Calculated properties

| crystal | space group | method | net magnetization [μB per atom] |
|---|---|---|---|
| monoclinic beryllium tin sulfide (Be4SnS4) | Pm | r2SCAN+rVV10 | 0.00 |
| monoclinic calcium silver selenide (CaAgSe2) | C2/m | r²SCAN | 0.00 |
| trigonal calcium beryllium phosphide (CaBe2P2) | P-3m1 | r²SCAN | 0.00 |
| trigonal cobalt vanadium tungsten nitride (CoVWN4) | P3m1 | r²SCAN | 0.00 |
| EuTiCr3As5 | R3m | r²SCAN | 0.43 |
| cubic manganese telluride (MnTe2) | Fd-3m | r²SCAN | 1.02 |
| YC | Cmc21 | r2SCAN+rVV10 | 0.00 |
| trigonal lead sulfide (Pb3S) | P3 | r2SCAN+rVV10 | 0.00 |